Computed values

formula  symmetry  theory  remark  maximum local magnetic moment [Bohr magnetons]  J<sub>s</sub> [T]  spin polarization ratio at the Fermi energy (absolute value) [%]  ferromagnetic stabilization energy relative to the lowest competing magnetic order [meV per magnetic atom]
Mg<sub>3</sub>PaN<sub>4</sub>  P2/c  r2SCAN meta-GGA  -  0.23  0.12  56  4
W<sub>2</sub>Mo  Fd-3m  r2SCAN meta-GGA  the magnetic order is undecided  0.61  0.18  24  1